r2SCAN with HSE06's shift run on amorphous Si0.93Y0.07O1.965 (remark: a learned potential made the glass) finished: computed Tauc gap energy E_T = 6.723 eV, n at 633 nm = 1.486
r2SCAN with HSE06's shift run on amorphous Ti0.74Nb0.21Ge0.05O2.105 (remark: a learned potential made the glass) finished: computed Tauc gap energy E_T = 4.111 eV, n at 633 nm = 2.308
r2SCAN with HSE06's shift run on amorphous Si0.56Ti0.21Ca0.13B0.1O1.82 (remark: a learned potential made the glass) finished: computed Tauc gap energy E_T = 4.574 eV, n at 633 nm = 1.681
r2SCAN with HSE06's shift run on amorphous Nb0.61Zr0.39O2.305 (remark: a learned potential made the glass) finished: computed Tauc gap energy E_T = 4.242 eV, n at 633 nm = 2.209
r2SCAN with HSE06's shift run on amorphous Al58B42 oxynitride with 24% N (remark: a learned potential made the glass) finished: computed Tauc gap energy E_T = 5.440 eV, n at 633 nm = 1.724
r2SCAN with HSE06's shift run on amorphous SiAlZrOxNy (Si:Al:Zr = 59:32:9, O:N = 68:32) (remark: a learned potential made the glass) finished: computed Tauc gap energy E_T = 3.946 eV, n at 633 nm = 1.778
r2SCAN with HSE06's shift run on amorphous Si0.9Zr0.1O2 (remark: a learned potential made the glass) finished: computed Tauc gap energy E_T = 5.880 eV, n at 633 nm = 1.516
r2SCAN with HSE06's shift run on amorphous Hf71Al19Zr10 oxynitride with 22% N (remark: a learned potential made the glass) finished: computed Tauc gap energy E_T = 3.849 eV, n at 633 nm = 2.215
r2SCAN with HSE06's shift run on amorphous Ge0.26Te0.36Se0.38 (remark: a learned potential made the glass; this method failed a lab check: Tauc gap, between like materials) finished: computed Tauc gap energy E_T = 0.984 eV
r2SCAN with HSE06's shift run on amorphous Ge21As20S59 (remark: a learned potential made the glass; this method failed a lab check: Tauc gap, between like materials) finished: computed Tauc gap energy E_T = 2.201 eV
r2SCAN with HSE06's shift run on amorphous Ge0.32As0.32Te0.36 (remark: a learned potential made the glass; this method failed a lab check: Tauc gap, between like materials) finished: computed Tauc gap energy E_T = 0.451 eV
r2SCAN with HSE06's shift run on amorphous Si0.61Sr0.16Al0.13Ca0.1O1.675 (remark: a learned potential made the glass) finished: computed Tauc gap energy E_T = 6.452 eV, n at 633 nm = 1.573
r2SCAN with HSE06's shift run on amorphous Si0.55Ge0.27Mg0.18O1.82 (remark: a learned potential made the glass) finished: computed Tauc gap energy E_T = 5.200 eV, n at 633 nm = 1.567
r2SCAN with HSE06's shift run on amorphous SiMgOxNy (Si:Mg = 67:33, O:N = 61:39) (remark: a learned potential made the glass) finished: computed Tauc gap energy E_T = 5.172 eV, n at 633 nm = 1.757
r2SCAN with HSE06's shift run on amorphous Hf0.59Sr0.24Si0.1Zr0.07O1.76 (remark: a learned potential made the glass) finished: computed Tauc gap energy E_T = 5.495 eV, n at 633 nm = 1.933
r2SCAN with HSE06's shift run on amorphous Si64Al20Zr16 oxide (remark: a learned potential made the glass) finished: computed Tauc gap energy E_T = 5.722 eV, n at 633 nm = 1.574
r2SCAN with HSE06's shift run on amorphous Ge39Sb28Se20Te13 (remark: a learned potential made the glass; this method failed a lab check: Tauc gap, between like materials) finished: computed Tauc gap energy E_T = 0.480 eV
r2SCAN with HSE06's shift run on amorphous La0.5Ta0.5O2 (remark: a learned potential made the glass) finished: computed Tauc gap energy E_T = 5.092 eV, n at 633 nm = 2.068
r2SCAN with HSE06's shift run on amorphous Si75B25 oxide (remark: a learned potential made the glass) finished: computed Tauc gap energy E_T = 8.294 eV, n at 633 nm = 1.458
r2SCAN with HSE06's shift run on amorphous Ge0.44Sb0.14Te0.13Se0.29 (remark: a learned potential made the glass; this method failed a lab check: Tauc gap, between like materials) finished: computed Tauc gap energy E_T = 0.573 eV
r2SCAN with HSE06's shift run on amorphous Ge0.36Sb0.3Te0.34 (remark: a learned potential made the glass; this method failed a lab check: Tauc gap, between like materials) finished: computed Tauc gap energy E_T = 0.341 eV
r2SCAN with HSE06's shift run on amorphous Zr0.29Ti0.28Sr0.23Si0.2O1.77 (remark: a learned potential made the glass) finished: computed Tauc gap energy E_T = 4.680 eV, n at 633 nm = 1.962
r2SCAN with HSE06's shift run on amorphous Ge0.1As0.15Se0.75 (remark: a learned potential made the glass; this method failed a lab check: Tauc gap, between like materials) finished: computed Tauc gap energy E_T = 1.658 eV
r2SCAN with HSE06's shift run on amorphous Al55Si37Ti8 oxide (remark: a learned potential made the glass) finished: computed Tauc gap energy E_T = 4.386 eV, n at 633 nm = 1.653